We ran LDA on Co1 Ge2 Ni1 in Pmc21 and found that its lattice parameter a is 3.338 angstrom, its b is 5.794 angstrom and its unit cell dimension c is 5.190 angstrom. When Hf2 O8 Si1 Zr1 in Pmmm is calculated with r²SCAN, the highest Gamma-point phonon wavenumber of the calculated cell is 894.9 cm-1. We ran PET-OMat-S (machine-learned potential) on Co1 Mo1 Si1 in F-43m (remark: without LO-TO splitting) and found that its highest optical phonon frequency at Γ is 317 cm-1. When Sb_Se (site 5 of 5) in S1 Se5 Sn2 Ti1 in P3m1 (1-in-20 replacement) is calculated with WC (remark: doubtful: it includes the strain energy of another functional's geometry), the ΔE_sub is 1.31 eV. We ran LDA on the (111) surface plane of cesium hexachlorotellurate(IV) in Fm-3m (d_slab = 5.8 Å) and found that its ionization energy is 6.22 eV. When the (110) surface plane of bcc elemental tantalum (d_slab = 13.9 Å) is calculated with optB88-vdW, the D(E) averaged from about 0.2 eV below to about 0.2 eV above EF is 1.268 states/eV per atom. We ran GGA-PBEsol on vanadium at the Ti position in dolomite-type BaB2TiO6 (1-in-4 replacement) and found that its net spin magnetisation per cell is 0.999 μ_B and its largest on-site spin moment is 0.937 μ_B. We ran GGA-PBE on Cd1 Mg1 O3 Zn1 in Cm (remark: doubtful) and found that its directional harmonic mean hole mass ⟨1/mh*⟩⁻¹ is 0.657 m_e. When a neutral O vacancy (5-fold site) in LuBa2Cu3O6 in P4/mmm (48-atom cell, from the pure elements) is calculated with r²SCAN, the E_f is 4.50 eV. When neutral V_Si in Cu1 P1 Si1 Zr1 in P4/nmm (32 atoms per supercell, pure elements as reference) is calculated with GGA-PBE (remark: doubtful: it includes the strain energy of another functional's geometry), the E_f is 1.81 eV. We ran LDA on the (11-20) surface of Mg2SSe in R-3m (9.4 Å film) (remark: doubtful: it includes the strain energy of another functional's geometry) and found that its surface energy γ is 1.08 J/m2. We ran GGA-PBE on a (001) surface slab of Ag1 Au4 (film thickness ~7 Å, {110}-oriented with respect to the parent cubic axes, Li in place of the outermost Au) and found that its E_vac − EF is 2.90 eV. When N3 Nb1 Ti1 Zr1 in C2 is calculated with GGA-PBEsol, the volume per atom is 10.6 Å3/atom. When the (11-20) surface plane of Pb1 Sb2 Sn1 in P-6m2 (d_slab = 5.1 Å) is calculated with LDA, the E_vac − EF is 4.60 eV. When YCo2Ni2B in C222 is calculated with GGA-PBE (remark: doubtful), the net spin moment is 0.20 μB per atom. When the (10-11) surface plane of tin triphosphide in R-3m (d_slab = 5.4 Å) is calculated with PET-OMat-S (machine-learned potential), the surface energy γ is 0.25 J/m2. We ran LDA on Pb_Au in Au1 Sb1 Te2 in R3m (1-in-7 replacement) and found that its D(E) averaged from about 0.4 eV below to about 0.4 eV above EF is 0.538 states/eV per atom. We ran GGA-PBE on Pd_Pt in Pt1 Sn2 Zn1 in P-3m1 (1-in-9 replacement) and found that its ΔE_sub is 0.21 eV. We ran LDA on Si4Ge3C in P-43m and found that its volume per atom is 17.7 Å3/atom. When Hf1 Se4 Zr1 in I-4m2 is calculated with GGA-PBEsol, the E_f is -1.19 eV/atom. We ran optB88-vdW on neutral V_P (site 3 of 5) in Al1 In4 P5 in Cm (30 atoms per supercell, pure elements as reference) (remark: doubtful: it includes the strain energy of another functional's geometry) and found that its E_f is 2.18 eV. We ran PET-OMat-S (machine-learned potential) on neutral V_Ge (4-fold site) in Ge4 N4 O1 S1 in Cm (30 atoms per supercell, pure elements as reference) and found that its E_f is 9.32 eV. We ran r²SCAN on neutral V_Si (next to 1 Mo, 3 Nb, 9 Si and 1 Ti) in Mo1 Nb2 Si8 Ti1 in C222 (24 atoms/cell) and found that its mean radial displacement of the defect's first coordination shell (positive outward) is -0.035 angstrom and its displacement d_max of the most displaced host atom is 0.164 angstrom. We ran RPBE on Au1 Cu3 Sn4 in C2/m and found that its D(E) averaged from about 0.2 eV below to about 0.2 eV above EF is 0.311 states/eV per atom. We ran GGA-PBE on Se_P (site 5 of 6) in a sheet of Ge1 P2 Si1 (5.56% Se-doped) (remark: doubtful) and found that its E_vac − EF is 4.08 eV. When the (100) surface plane of Ga1 N3 Sc2 in Cmc21 (d_slab = 16.1 Å) is calculated with r²SCAN, the calculated smallest direct gap is 1.379 eV. When neutral V_In (site 2 of 2) in Al1 In2 P3 in P3m1 (24 atoms per supercell, pure elements as reference) is calculated with SCAN (remark: doubtful), the E_f is 4.51 eV. When N_O (site 5 of 6) in Mg1 O2 Sn1 in Cm (1-in-16 replacement) is calculated with PBE+D3(BJ), the net spin magnetisation per cell is 1 μ_B and the largest on-site spin moment is 0.201 μ_B. When neutral V_B in AlB2-type zirconium boride (24 atoms/cell) is calculated with GGA-PBE, the D(E) averaged from about 0.4 eV below to about 0.4 eV above EF is 0.266 states/eV per atom. When MgZnAl4O8 in F-43m is calculated with GGA-PBE, the E_f is -2.81 eV/atom. We ran WC on Al2 In1 N6 Sc3 in Cm and found that its calculated band-gap energy is 1.07 eV. When Au1 Co1 Ni2 Sn4 in P2/m is calculated with GGA-PBEsol, the calculated band-gap energy is 0.00 eV.